{"compound": "rhombohedral lanthanum aluminium oxide", "system": "(V_La–N_O) defect complex, charge-state-specific ground-state geometry", "method": "DD-r2SCAN", "remark": "rough, as the host's stress is far from linear; its two charges lie on unlike sites or axes; not checked against measurements", "d(ET − EV)/dp, +2/+1 level [meV/GPa]": -22, "pressure coefficient of EC − ε(+2/+1) [meV/GPa]": 13}
{"compound": "alpha-quartz silicon(IV) oxide", "system": "(V_Si–S_O) defect complex, charge-state-specific ground-state geometry", "method": "HSE06", "remark": "depends on the cell's size; energies and stresses disagree on it; not checked against measurements", "d(ET − EV)/dp, 0/-2 level [meV/GPa]": 60, "pressure coefficient of EC − ε(0/-2) [meV/GPa]": 45}